Within HSE06, Mg2(OH)3Cl (#62) is found to have a calculated least direct gap of 6.84 eV and a calculated band gap with spin-orbit coupling of 6.84 eV.